When tetragonal ordered In₀.₅Ga₀.₅N (P4̄m2, No. 115) (temperature: 300, doping: 20) is calculated with r2SCAN with spin-orbit coupling, the n-type PF_max (300 K, τ = 10 fs) is 0.9 μW/(cm K²), the n-type PF_max (best axis, 300 K, τ = 10 fs) is 1.3 μW/(cm K²), the conductivity effective mass at a hole concentration of 10²⁰ cm⁻³ and 300 K is 1.04 m_0, the maximum p-type power factor at 300 K (τ = 10 fs) is 4.9 μW/(cm K²) and the p-type PF_max (best axis, 300 K, τ = 10 fs) is 7.3 μW/(cm K²).